formula	system	method	remark	result
amorphous HfO2 with 6.7 OH per nm²	reaction OH* + EtOH → OEt* + H2O (EtOH = ethanol), 1.19 nm² cell	r²SCAN+rVV10	one patch of a glass that a learned potential made	net Bader charge of the reacting Hf atom at the TS 2.74 e; net Bader charge of the reacting H atom at the TS 0.62 e
hydroxylated α-cristobalite SiO₂(101) with 4.9 single silanols per nm²	reaction O-Hf(NEtMe)(OH)2* + H2O → O-Hf(OH)3* + HNEtMe (co-reactant's ligand exchange; following O-H* + Hf(NEtMe)4 → O-Hf(NEtMe)3* + HNEtMe and then O-Hf(NEtMe)3* + H2O → O-Hf(NEtMe)2(OH)* + HNEtMe and then O-Hf(NEtMe)2(OH)* + H2O → O-Hf(NEtMe)(OH)2* + HNEtMe; the grafted Hf is bonded to one O and one OH of the surface), 1.63 nm² surface cell	r²SCAN+rVV10	-	net Bader charge of the reacting Hf atom at the saddle point 2.71 e; net Bader charge of the reacting N atom at the saddle point -1.26 e; net Bader charge of the reacting O atom at the saddle point -1.25 e; net Bader charge of the reacting H atom at the saddle point 0.58 e
clean ruthenium (101̄0) surface	reaction HfCl4 → HfCl3* + Cl*, 0.92 nm² supercell	r²SCAN+rVV10	r2SCAN+rVV10's magnetism here may be an artefact	net Bader charge of the reacting Hf atom at the TS 1.99 e; net Bader charge of the reacting Cl atom at the TS -0.55 e